formula  symmetry  functional  lowest zone-center optical phonon frequency (negative if imaginary) [cm-1]
VMoO5  Cm  DFT-PBEsol  151.6
Pd4Au5  Immm, #71  PET-OMat-S (machine-learned potential)  53.39
Sc4Rh3Cu  P4/mmm, #123  DFT-PBEsol  70.68
Au4Ag3In2  C2/m  DFT-PBEsol  43.39
CoPt3Ni3  Imm2, #44  SevenNet-0 (machine-learned potential)  41.56
Ta5Mo4Ni  P4/mmm  EAM (force field)  50.54
Cs2TaBr6  P-3m1, #164  DFT-PBEsol  38.76
ScTiCo2  P4/mmm, #123  DFT-PBEsol  147.5
Ba3Au  R-3m, #166  DFT-PBEsol  24.47
WNiAl  Cmmm, #65  DFT-PBEsol  127.0
Ca4Ga2Al  R-3m, #166  MACE-MPA-0 (machine-learned potential)  79.54
MgIr4  I4/m, #87  PET-MAD-S 1.6 (machine-learned potential)  130.2